With DFT (r2SCAN), we obtain for ErMo6S8 [R-3] a ρ of 6.13 g/cm³, a decomposition energy (negative if stable) of -19 meV atom⁻¹ and a Fermi-level density of states of 0.37 per eV per atom.

Calculations on La₂SbI₂ [R3̄m] with r2SCAN+rVV10 yield a ρ of 5.55 g/cm³, a decomposition energy (negative if stable) of -33 meV atom⁻¹, a crystal binding energy relative to isolated atoms of 4.48 eV/atom and a Fermi-level density of states of 0.36 per eV per atom.

With r2SCAN+rVV10, we obtain for Hf3Fe2Si3 [Cmcm] a ρ of 9.94 g/cm³, a decomposition energy (negative if stable) of 26 meV atom⁻¹, a crystal binding energy relative to isolated atoms of 6.27 eV/atom and a Fermi-level density of states of 0.42 per eV per atom.

With r2SCAN+rVV10, we obtain for tantalum nickel sulfide [Cmcm] a ρ of 6.12 g/cm³, a decomposition energy (negative if stable) of 1 meV atom⁻¹, a crystal binding energy relative to isolated atoms of 5.69 eV/atom and a Fermi-level density of states of 0.10 per eV per atom.

With DFT (r2SCAN), we obtain for clinoenstatite (magnesium metasilicate) [P2₁/c] a ρ of 3.21 g/cm³, a decomposition energy (negative if stable) of -7 meV atom⁻¹ and a crystal binding energy relative to isolated atoms of 6.05 eV/atom. As measured, it has a density of 3.19 g/cm³ (clinoenstatite, specific gravity).

Calculations on InY₃O₆ [Ia3̄] with DFT (r2SCAN) yield a ρ of 5.47 g/cm³, a decomposition energy (negative if stable) of 30 meV atom⁻¹ and a crystal binding energy relative to isolated atoms of 6.52 eV/atom.

Calculations on ZnAlGeAs3 [Cm] with r2SCAN+rVV10 yield a ρ of 4.80 g/cm³, a decomposition energy (negative if stable) of 20 meV atom⁻¹ and a crystal binding energy relative to isolated atoms of 3.44 eV/atom.

Calculations on Ni₂CaSi₂ [I4/mmm] with DFT (r2SCAN) yield a ρ of 4.69 g/cm³, a decomposition energy (negative if stable) of -39 meV atom⁻¹, a crystal binding energy relative to isolated atoms of 4.80 eV/atom and a Fermi-level density of states of 0.54 per eV per atom.

With r2SCAN+D4, we obtain for lithium tellurate [P4₁22] a ρ of 4.57 g/cm³ and a decomposition energy (negative if stable) of -46 meV atom⁻¹. Measurements on it find a density of 4.48 g/cm³ (tetragonal, distorted inverse spinel, measured density).

Calculations on Rb₃SbSe₃ [P2₁3] with r2SCAN+rVV10 yield a ρ of 3.97 g/cm³, a decomposition energy (negative if stable) of -95 meV atom⁻¹ and a crystal binding energy relative to isolated atoms of 3.04 eV/atom.

With DFT (r2SCAN), we obtain for PaNaO₃ [Pm3̄m] a ρ of 6.18 g/cm³, a decomposition energy (negative if stable) of 95 meV atom⁻¹ and a crystal binding energy relative to isolated atoms of 6.42 eV/atom.

Calculations on rock salt lead telluride with r2SCAN+rVV10 yield a ρ of 8.10 g/cm³, a decomposition energy (negative if stable) of -283 meV atom⁻¹ and a crystal binding energy relative to isolated atoms of 3.27 eV/atom. In the lab, it shows a density of 8.164 g/cm³ (altaite, 293 K) and a cohesive energy of 465 kJ/mol (heats of formation).

Calculations on β-zinc molybdate with DFT (r2SCAN) yield a ρ of 5.72 g/cm³, a decomposition energy (negative if stable) of -26 meV atom⁻¹ and a crystal binding energy relative to isolated atoms of 5.06 eV/atom. Measurements on ZnMoO4 (P-1) find a density of 4.34 g/cm³.

With r2SCAN+rVV10, we obtain for Ni5Rh6 [P-1] a ρ of 11.09 g/cm³, a decomposition energy (negative if stable) of 39 meV atom⁻¹, a crystal binding energy relative to isolated atoms of 5.37 eV/atom and a Fermi-level density of states of 1.22 per eV per atom.

Calculations on B1 cesium iodide with r2SCAN+rVV10 yield a ρ of 3.82 g/cm³, a decomposition energy (negative if stable) of 41 meV atom⁻¹ and a crystal binding energy relative to isolated atoms of 2.88 eV/atom. Experimentally, CsI (CsCl type, Pm-3m) has a density of 4.51 g/cm³. Experimentally, CsI (Pm-3m) has a cohesive energy of 2.68 eV per atom.

With DFT (r2SCAN), we obtain for Ti6Si2B [P-62m] a ρ of 4.48 g/cm³, a decomposition energy (negative if stable) of -21 meV atom⁻¹, a crystal binding energy relative to isolated atoms of 5.53 eV/atom and a Fermi-level density of states of 0.51 per eV per atom.